Simulation summary

r2SCAN+rVV10 run on Ba4Sn9Bi3 (P63/mmc) finished: width of the hyperbolic range of photon energy = 0.00 eV, chroma C* = 2, lightness L* = 82, redness a* = 0.00, yellowness b* = 2, least plasma energy over polarisations = 2.62 eV
r2SCAN run on SrHgSn (P6₃mc) finished: width of the hyperbolic range of photon energy = 0.00 eV, chroma C* = 5, lightness L* = 85, redness a* = -2, yellowness b* = 5, least plasma energy over polarisations = 1.16 eV
r2SCAN run on CoHf₂N₂ (I4/mmm) finished: width of the hyperbolic range of photon energy = 0.11 eV, chroma C* = 5, lightness L* = 68, redness a* = -3, yellowness b* = 3.6, least plasma energy over polarisations = 2.95 eV
r2SCAN run on W3Fe3C (Fd-3m) finished: width of the hyperbolic range of photon energy = 0.00 eV, chroma C* = 3, lightness L* = 81, redness a* = -1, yellowness b* = 3, least plasma energy over polarisations = 2.60 eV